DFT results

r²SCAN predicts that CCrY2Zn (space group P4/mmm, #123) has a dip position in the reflection spectrum of 670 nm and a dip reflectance of 44 %. r²SCAN gives Ga4Sn4Sr3 (space group Immm, #71) a dip position in the reflection spectrum of 690 nm and a dip reflectance of 47 %.